Calculated properties

| formula | symmetry | case | functional | remark | result |
|---|---|---|---|---|---|
| tetragonal P3O4Br | No. 123 | - | MACE-MPA-0 (machine-learned potential) | without LO-TO splitting | highest zone-center phonon frequency 420 cm⁻¹ |
| Ca2N2S | C2/c | -0.8% uniaxial strain along [010] | r²SCAN | - | lattice constant a 13.74 Å; lattice constant b 3.892 Å; lattice constant c 6.744 Å; density 2.688 g/cm³; mean distance to the nearest neighbour 1.990 Å; shortest distance from Ca to its first shell of neighbours 2.348 Å |
| monoclinic Mg2ZnSSeTe | No. 5 | - | r²SCAN | - | highest zone-centre vibration of the computed cell 324.7 cm⁻¹; energy of mixing from Mg3SSeTe and Zn3SSeTe in the Imm2 structure -2.456 meV/atom |
| tetragonal Mg2CuInS4 | No. 121 | - | PET-OMat-S (machine-learned potential) | - | shear modulus (Hill average) 22.37 GPa; Young's modulus (Hill average) 59.64 GPa; elastic constant C11 77.28 GPa; elastic constant C12 51.41 GPa; elastic constant C13 50.64 GPa; elastic constant C33 76.69 GPa |
| orthorhombic Al3NPAs | No. 44 | - | GGA-PBEsol | - | formation energy -0.57 eV per atom |
| Sc2Co3Ga | R-3m | +0.5% uniaxial strain along [1-100] | r²SCAN | - | lattice constant a 5.022 Å; lattice constant c 11.48 Å; density 6.705 g/cm³; mean distance to the nearest neighbour 2.529 Å; shortest distance from Ga to its first shell of neighbours 2.399 Å; longest distance from Ga to its first shell of neighbours 2.399 Å |
| orthorhombic AgCoIn2Bi2 | No. 22 | - | HSE | doubtful: it relaxed to a cell whose proportions differ from the given one's by over 8% | density of states within about 0.2 eV of the Fermi level 0.343 states/eV per atom; spin polarisation near the Fermi level -4.70 %; largest spin moment on one atom 2.009 μB |
| Sr3Hg2Mg2P4 | P-3m1 | - | OFR2 | - | theoretical band gap 0.00 eV |
| trigonal TlAl3P4 | No. 156 | - | B1WC | - | volume 21.6 Å³ per atom |
| cubic TaCr | No. 221 | - | r²SCAN | - | density of states within about 0.2 eV of the Fermi level 1.002 states/eV per atom; mean Fermi velocity 4.768 10⁵ m/s; shear modulus (Hill average) 55.32 GPa; Young's modulus (Hill average) 153.9 GPa; elastic constant C11 375.4 GPa; elastic constant C12 164.7 GPa |
| CsKCd2SPo2 | Cm | +2.4% biaxial strain in the (001) plane | r²SCANh | - | volume 38.3 Å³ per atom |
| tetragonal CsRbCaCl4 | No. 107 | - | PET-OMat-S (machine-learned potential) | - | elastic constant C44 3.75 GPa; Poisson's ratio (Hill average) 0.319; longitudinal speed of sound in a polycrystal 3.207 km/s; transverse speed of sound in a polycrystal 1.652 km/s; elastic Debye temperature 167.1 K |
| V2Ta3 | R-3m | - | r²SCAN | - | resistivity times mean free path, ρλ (along c) 5.624 10⁻¹⁶ Ω m² |
| hexagonal MnAl2Si | No. 194 | - | HSE | - | elastic constant C33 270.8 GPa; elastic constant C44 90.04 GPa; Poisson's ratio (Hill average) 0.250; longitudinal speed of sound in a polycrystal 8.212 km/s; transverse speed of sound in a polycrystal 4.744 km/s; elastic Debye temperature 660.7 K |
| orthorhombic Ga2PAs | No. 31 | - | GGA-PBEsol | - | volume 21.3 Å³ per atom |
| tetragonal HfRhPdZn | No. 119 | - | mBEEF | - | formation energy -0.84 eV per atom |